First-principles data

r2SCAN+rVV10 run on fluorinated monoclinic HfO2(001) with 7.6 × 10¹⁴ bridging F atoms/cm², C atom (bonded to 3 H and C) of intact adsorbed EtOH, 0.95 nm⁻² coverage (remark: one of several forms of this termination; the surface is metastable, as it has a lower form) finished: bond length C-H = 1.09 Å, bond length C-C = 1.51 Å, height above the adsorbate-free surface's top heavy atom = 3.0 Å
r2SCAN+rVV10 run on hydroxylated α-cristobalite SiO2(101) (single silanols, 4.9 OH/nm²), C atom (in C3H9O4Si; bonded to 3 H and O; one of 2 alike) of the adsorbed product of the step O-SiMe2(OMe)* + O3 → O-SiMe(OMe)(OOOMe)* (earlier: SiMe2(OMe)2 binds at O-H and loses OMe as MeOH), 0.61 nm⁻² coverage (remark: the product may have lower forms) finished: bond length C-H = 1.09 Å, bond length C-O = 1.43 Å, height above the adsorbate-free surface's top heavy atom = 1.3 Å